DFT results

Formula; Space group; Theory; Magnetic moment per atom [μB per atom]
Co2Cr3O12; P21/c; DFT (r2SCAN); 0.00